Computed values

Task: estimate the DFT-r2SCAN result for the germanium–lutetium anti-site defect pair in lutetium pyrogermanate (Lu₂Ge₂O₇) (P4₁2₁2) (charge: 0).
Answer: site-exchange energy for two neighboring atoms 3.75 eV